Calculated properties

the gas-phase dissociation Sb(SMe)3 → Sb(SMe)2 + SMe was studied in CCSD(T)//ωB97X-D3(BJ) (remark: not checked against measurements), where its bond dissociation energy at 0 K equals 2.45 eV.
Within CCSD(T)//ωB97X-D3(BJ), the gas-phase dissociation P(SiMe3)Cl2 → P(SiMe3)Cl + Cl (remark: not checked against measurements) is found to have a bond dissociation energy at 0 K of 3.33 eV.
the gas-phase dissociation Sn(OH)(iPr-amd) → Sn(OH) + iPr-amd (iPr-amd: N,N'-diisopropylacetamidinato) was studied in ωB97M-V//ωB97X-D3(BJ) (remark: not checked against measurements), where its bond dissociation energy at 0 K equals 3.58 eV.
Within r²SCAN-D4//ωB97X-D3(BJ), the gas-phase dissociation TaCl4(NiPr2) → TaCl4 + NiPr2 (remark: not checked against measurements) is found to have a bond dissociation energy at 0 K of 3.14 eV.